- rhombohedral indium gallium zinc oxide [R3m], beryllium-for-indium substitution: DD-RSH-CAM shortest Be–O bond length, q = +3 1.61 Å, beryllium displacement from the lattice site in the +3 charge state 0.80 Å, shortest Be–O bond length, q = +2 1.63 Å, beryllium displacement from the lattice site in the +2 charge state 0.67 Å, shortest Be–O bond length, q = +1 1.67 Å, beryllium displacement from the lattice site in the +1 charge state 0.64 Å